Calculated properties

orthorhombic Si3C (space group No. 44) by revPBE -> density of states within about 0.4 eV of the Fermi level 0.121 states/eV per atom
hexagonal MoSeTe (space group No. 187), indium-on-molybdenum substitution (next to 6 Te), 1 in 8 by rev-vdW-DF2 -> lattice constant a 3.402 Å, lattice constant c 14.18 Å, mean distance from the doped site to its 6 nearest neighbours 2.959 Å, change in volume per atom 3.917 %